DFT results

tetragonal CuIn3As2S2 (No. 115) by HSE12s -> volume 25 Å³/atom
hexagonal barium bromide, +3% uniaxial strain along [1-100] by GW (G0W0 from r2SCAN) -> calculated band gap 6.0 eV
Li2TlCl3 (Immm) by PET-MAD-S 1.6 (machine-learned potential) -> bulk modulus 28 GPa
monoclinic ZrSnS2Se2 (No. 6) by rVV10 -> bulk modulus 29 GPa
monoclinic MgAgInAl (No. 8) by DFT-PBEsol -> formation energy -0.1 eV/atom
tetragonal ZrNi2Cu (No. 139) by r2SCAN-L -> volume 14 Å³/atom
RhNiAl2 (Fm-3m) by SevenNet-l3i5 (machine-learned potential) -> formation energy -0.9 eV/atom
trigonal MgHgZn2Te4 (No. 156), -3% biaxial strain in the (0001) plane, other dimensions held by DFT-r2SCAN (remark: without LO-TO splitting) -> highest zone-center phonon frequency 299 cm-1